Calculated properties

* Ge3SeTe2 [P3m1], (11-20) surface, 4.1 Å film: BEEF-vdW (remark: doubtful: it includes the strain energy of another functional's geometry) surface energy 0.2 J/m2
* AuRh₂Y₄(101̄1) [R3̄m], 4.1 Å thick film: PBEsol (remark: doubtful) D(E) averaged from about 0.2 eV below to about 0.2 eV above EF 1.056 states/eV per atom
* MnAl4, (110) film, about 9 Å thick ({210} on the underlying cubic axes), with In for the outermost Al: PBEsol net spin moment 0.3 μB per atom
* NiAs-type CuSn [P6₃/mmc], point defect In_Sn, 12.5% In-doped: r2SCAN lattice constant a 4.126 Å, cell parameter along the c axis 5.022 Å, ⟨dNN⟩ (dopant site, 6-fold coordination) 2.717 Å, volumetric strain based on volume per atom -0.548 %
* Mg5NbO6 [C2/m]: SCAN (remark: doubtful: it includes the strain energy of another functional's geometry) formation energy per atom -2.6 eV atom⁻¹
* NiAs-type AlAs [P63/mmc], Be substituting for Al, 1 in 18: PBEsol substitutional energy 1.1 eV
* Rh₂SrSiGe [I4mm], neutral point defect V_Si, 25-atom supercell, elemental reference states: PBEsol formation energy E_f 3.4 eV
* BaPd3Ga4 [P4/mmm], neutral Ga vacancy, 32-atom cell: r2SCAN+SOC D(E) averaged from about 0.4 eV below to about 0.4 eV above EF 0.425 states/eV per atom
* La₄SbSe₂S(110) [Imma], 15.2 Å thick film: r2SCAN (remark: doubtful) D(E) averaged from about 0.2 eV below to about 0.2 eV above EF 0.485 states/eV per atom
* Cu₅Pt₃ [Cmmm], point defect Li_Cu (site 1 of 3), 1/20 substitution: r2SCAN D(E) averaged from about 0.4 eV below to about 0.4 eV above EF 0.635 states/eV per atom
* Ca2Pd2Ag [Immm], (100) surface, 6.7 Å film: r2SCAN average nearest-neighbor distance 2.757 Å, vertical distance between the film's topmost and bottommost nuclei 4.436 Å, shortest interatomic distance 2.644 Å
* Cd₄MgSeTe₄ [Cm]: HSE06 shortest interatomic distance 2.673 Å